Simulation summary

r2SCAN+rVV10 predicts that CHF3 on an isolated monolayer of WSe2 (non-dissociative adsorption, θ = 0.66 nm⁻²) has a smallest interatomic distance between non-bonded adsorbate F and surface Se atoms of 3.46 Å, a largest change in C-F bond length on adsorption of 0.002 Å and a largest change in C-H bond length on adsorption of 0.001 Å.